First-principles data

| compound | space group | system | theory | remark | result |
|---|---|---|---|---|---|
| LaO6SrTi2 | I-42m | neutral O vacancy (4-fold site), pure-element reservoirs, 40-atom supercell | HSE | doubtful: it includes the strain energy of another functional's geometry | formation energy 6.20 eV |
| Rh2Zr | Pnma | (100) surface, 8.3 Å thick | HSEsol | - | work function 3.92 eV |
| Fe5Co4Ni | P4/m | - | r2SCAN+rVV10 | - | average DOS within approximately ±0.2 eV of the Fermi level 0.678 states/eV per atom; spin polarisation in the vicinity of the Fermi level -64.48 %; maximum site-projected spin moment 3.125 Bohr magnetons |
| Ba2Bi | I4/mmm | (100) surface, 5.2 Å thick | GGA-PBEsol | - | work function 2.05 eV |
| AuBaScSe3 | P21/m | neutral antisite Au on the Se sublattice (next to 3 Au, 2 Ba and 1 Sc), supercell size: 24 atoms | r²SCAN | - | calculated E_gap (HOMO-LUMO) 0.000 eV |
| In2K4O7PSc2 | P1 | intermediate pair | HSE12s | - | calculated largest gap near E_F 2.477 eV; calculated E_gap (HOMO-LUMO) 2.477 eV |
| PRuTi | P-62m | (10-10) surface, 16.1 Å thick | r²SCAN | - | average nearest-neighbor distance ⟨d_NN⟩ 2.429 Å; film thickness (nucleus to nucleus) 14.71 Å; shortest interatomic distance 2.344 Å |
| Hf4N4Sc | I4/m | neutral Sc vacancy, supercell size: 36 atoms | optPBE-vdW | - | average DOS within approximately ±0.4 eV of the Fermi level 0.321 states/eV per atom |
| KYIn2Br6 | R3 | neutral Y-on-In antisite (site 1 of 2), 30-atom cell | GGA-PBEsol | doubtful: the run may have ended in a false, metastable or unconverged electronic or spin state | total magnetic moment per cell 0.000 Bohr magnetons; maximum site-projected spin moment 0.168 Bohr magnetons |
| Ba2NiN2 | I4/mmm | (001) surface, 18.9 Å film | HSE | - | maximum site-projected spin moment 1.269 Bohr magnetons |
| NbPt6Ta | Pmm2 | - | GGA-PBEsol | - | calculated E_gap 0.00 eV |
| Cs2F5MoO | I4mm | - | r²SCAN | - | maximum site-projected spin moment 0.897 Bohr magnetons |
| CuIn3Pd2 | P4/mmm | - | DFT-LDA | - | average DOS within approximately ±0.4 eV of the Fermi level 0.309 states/eV per atom |
| Cu4Sc3Si2 | P-62m | (10-10) surface, 5.5 Å thick | GGA-PBEsol | - | average DOS within approximately ±0.2 eV of the Fermi level 0.898 states/eV per atom |
| Sc7RuN8 | P4/mmm | far pair | TASK | - | average DOS within approximately ±0.4 eV of the Fermi level 0.163 states/eV per atom; spin polarisation in the vicinity of the Fermi level -58.87 %; total magnetic moment per cell 2.002 Bohr magnetons; maximum site-projected spin moment 0.756 Bohr magnetons |
| AuCsTe | Pmma | (001) surface, 21.8 Å thick | HSE | - | calculated E_gap 1.86 eV |
| BeZnSn2As4 | I-42m | (100) surface, 11.5 Å film | DFT-LDA | - | work function 4.44 eV |
| Al2GeMgN4 | I-42m | neutral Al vacancy, supercell size: 40 atoms | HSE | - | calculated largest gap near E_F 2.325 eV; calculated E_gap (HOMO-LUMO) 1.074 eV; total magnetic moment per cell 3 Bohr magnetons; maximum site-projected spin moment 0.534 Bohr magnetons |
| ferberite (FeO4W) | - | (001) surface, 4.9 Å thick | HSE | - | calculated E_gap 2.79 eV |
| PtGaSi | P4/nmm | neutral Si-on-Ga antisite, 24-atom cell | r²SCAN | - | average displacement of first-nearest-neighbor atoms away from the defect site -0.013 Å; displacement d_max of the most displaced host atom 0.058 Å |
| Hf3RhCu2 | P4/mmm | - | r2SCAN+SOC | - | average DOS within approximately ±0.2 eV of the Fermi level 1.006 states/eV per atom |
| Co2SnU2 | P4/mbm | - | rVV10 | doubtful | formation enthalpy -0.27 eV per atom |
| Cu2IrMg3 | P-3m1 | neutral Ir vacancy, supercell size: 48 atoms | mBEEF | - | average DOS within approximately ±0.4 eV of the Fermi level 0.317 states/eV per atom |
| Se3SrZr | Pnma | (010) surface, 5.9 Å thick | PET-OMAD-S (machine-learned potential) | - | surface energy 0.76 J m-2 |
| AgInNi4 | F-43m | neutral antisite Ag on the In sublattice, supercell size: 24 atoms | GGA-PBEsol | - | average DOS within approximately ±0.4 eV of the Fermi level 1.048 states/eV per atom; spin polarisation in the vicinity of the Fermi level -5.13 %; maximum site-projected spin moment 0.074 Bohr magnetons |
| Ir2LaScTi | I-4m2 | (100) surface, 8.5 Å thick | GGA-PBEsol | - | work function 3.34 eV |
| Pt5Se6Te4 | P-1 | neutral antisite Pt on the Te sublattice (site 1 of 2), supercell size: 30 atoms | rVV10 | - | average DOS within approximately ±0.4 eV of the Fermi level 0.317 states/eV per atom |
| Bi2La2O2TiZn | P-4m2 | - | r2SCAN+D3(BJ) | - | calculated E_gap 0.00 eV |
| FePt12V3 | P4/mmm | - | GGA-PBEsol | - | average DOS within approximately ±0.4 eV of the Fermi level 1.110 states/eV per atom; spin polarisation in the vicinity of the Fermi level 24.66 %; VRH shear modulus G 118.3 GPa; Hill Young's modulus E_H 309.8 GPa; elastic stiffness constant C11 387.3 GPa; elastic stiffness constant C12 211.7 GPa |
| As2CaSrZn | Cmc21 | Sb on the As site (6-fold site), 1 in every 12 substituted | GGA-PBEsol | - | substitution energy 0.49 eV |
| La2Zn2In | P4/mbm | neutral La-on-In antisite, 30-atom cell, from the pure elements | WC | doubtful: it includes the strain energy of another functional's geometry | formation energy 1.34 eV |
| YRhAl5 | P4/mmm | - | HSE | - | bulk elastic modulus 101 GPa |